Q: What does LAK give for the (11-20) face of Pb5S2Se2Te (R-3m) (8.6 Å slab)?
A: The E_vac − E_VBM is 4.79 eV.

Task: estimate the DFT (PBE) result for the (11-20) surface of TiNbInC (P-6m2) (6.3 Å film).
Answer: γ_surf 2.14 J/m²

Task: estimate the DFT (PBE) result for neutral Co on the In site (CoIn) in shandite-type Co3InSnS2 (28 atoms per supercell, pure elements as reference) (remark: doubtful: it includes the strain energy of another functional's geometry).
Answer: energy of formation 2.37 eV

Q: What does DFT (PBEsol) give for the (100) face of hafnium zirconate (Pmmn) (3.6 Å slab)?
A: The theoretical lowest direct bandgap is 3.687 eV.